Calculated properties

formula	symmetry	system	functional	remark	result
CuAsSe	Pnma	(100) surface, 17.4 Å film	r2SCAN+SOC	-	density of states N(E) averaged over approximately E_F ± 0.2 eV 0.082 states/eV per atom
V2CAs2	R-3m	sheet, 1 layer	mBEEF	-	density of states N(E) averaged over approximately E_F ± 0.2 eV 0.628 states/eV per atom
Cu2Al	P-3m1, #164	(10-10) face, 7.1 Å film	HISS	doubtful: the cells may differ in a second way, such as a distortion that only some of them made, so their differences needn't come from the stated change	density of states N(E) averaged over approximately E_F ± 0.2 eV 0.235 states/eV per atom
BaPtGe3	I4mm, #107	-	HSE	-	density of states N(E) averaged over approximately E_F ± 0.2 eV 0.314 states/eV per atom
Sr8Ca	I4/mmm, #139	(0 0 1) face, 11.8 Å film	HSE	-	density of states N(E) averaged over approximately E_F ± 0.2 eV 1.133 states/eV per atom
V4N3	I4/mmm, #139	(1 0 0) face, 8.1 Å film	HSE	-	density of states N(E) averaged over approximately E_F ± 0.2 eV 0.337 states/eV per atom
AgCu5	Cmmm, #65	(0 1 0) face, 21.9 Å film	LDA	doubtful	density of states N(E) averaged over approximately E_F ± 0.2 eV 0.243 states/eV per atom
Ag5Al	-	(11-20) thin film, about 9 Å thick ({110} on the underlying cubic axes), with Pd for the outermost Ag	GGA-PBEsol	-	density of states N(E) averaged over approximately E_F ± 0.2 eV 0.379 states/eV per atom
Mn6Co5Ni	Immm, #71	(0 0 1) face, 12.0 Å film	r²SCAN	-	density of states N(E) averaged over approximately E_F ± 0.2 eV 0.705 states/eV per atom; near-E_F spin polarization 53.98 %; highest spin magnetic moment among all atomic sites 3.729 μ_B
Fe2Hf3Si4	C2/m, #12	-	r²SCAN	-	density of states N(E) averaged over approximately E_F ± 0.2 eV 0.430 states/eV per atom
V4SnC2Se	P-6m2, #187	(11-20) face, 7.7 Å film	r²SCAN	-	density of states N(E) averaged over approximately E_F ± 0.2 eV 0.732 states/eV per atom
Ni5Ga6	Immm	(001) surface, 5.9 Å film	GAM	-	density of states N(E) averaged over approximately E_F ± 0.2 eV 0.564 states/eV per atom
PtTe5	Cmmm, #65	(1 0 0) face, 8.2 Å film	MS-B86bl	doubtful	density of states N(E) averaged over approximately E_F ± 0.2 eV 0.604 states/eV per atom
BaAuNiSn2	-	(100) film, about 9 Å thick (on the ordered crystal's own axes), with In for the outermost Sn	HSE	-	density of states N(E) averaged over approximately E_F ± 0.2 eV 0.458 states/eV per atom
Ba2SrMg	P4/mmm	-	r²SCAN	-	density of states N(E) averaged over approximately E_F ± 0.2 eV 1.168 states/eV per atom; mean carrier speed at the Fermi energy 2.735 10⁵ m/s
Ca3Pt2Au	Cmmm, #65	(0 1 0) face, 14.7 Å film	GGA-PBEsol	-	density of states N(E) averaged over approximately E_F ± 0.2 eV 0.318 states/eV per atom